Computed values

a-HfO2/a-In2O3 stack, Hf atom (bonded to 6 O at 2.01 to 2.60 Å; 2.4 Å from the defect's centre; 0.6 Å into the amorphous HfO2 from the interface) at an O vacancy (charge +2; at the interface) in a stack
functional: r2SCAN ΔSCF on HSE06 geometries
remark: atoms' shifts narrowly missed their lab check; one small model of the interface; includes a wider rearrangement of the stack; the frozen core made Hf's shifts 21% too large in test molecules
core-level shift (CLS) of Hf 4f from its mean binding energy inside the pristine (defect-free) amorphous HfO2: 0.35 eV

HfF4(100), ligand transfer F* + AlH(CH3)2 → H* + AlF(CH3)2, which hands H to a top Hf atom (originally bonded to 6 F), 1.52 nm² cell
functional: RPBE//r2SCAN+rVV10
remark: r2SCAN+rVV10 missed its lab check on barriers; a higher saddle may lie on the way; a lower path may exist
activation energy E_a, referenced to the adsorbed state: 0.51 eV
ΔE_TS (relative to the separated reactants): -0.16 eV
reverse reaction barrier with the products still adsorbed: 0.21 eV
overall barrier including desorption (largest rise from any state to a later one): 1.14 eV

gaseous Mo(NHSiH2NHSiH2N(CH3)2)(N(CH3)2)3
functional: PW6B95-D3(BJ)//ωB97X-D3(BJ)
relative energy of the triplet state (singlet taken as zero): 24.3 kJ mol⁻¹

rutile (TiO2), chromium incorporated on the titanium sublattice (Cr_Ti), charge 0, spin 1, about C2 symmetry, nucleus: O with 2 Ti at 1.93 to 1.96 Å and 1 Cr at 1.94 Å, 1.94 Å from the atom with the most spin, mean of 2 alike
functional: r2SCAN on HSE06 geometries
quadrupolar coupling constant χ of oxygen-17: -2.39 MHz
atomic spin population (Voronoi partitioning): 0.012 electrons